Task: estimate the ωB97X-D3(BJ) result for gaseous AlBrI2⁺ (doublet, cation of: bromodiiodoaluminium).
Answer: aluminum–bromine distance 2.164 Å, distance from central Al to ligand I 2.461 Å, ∠Br–Al–I 138 ° and angle I-Al-I 83 °

Task: estimate the ωB97X-D3(BJ) result for gaseous AlBr⁻ (doublet, anion of: aluminium monobromide).
Answer: aluminum–bromine distance 2.467 Å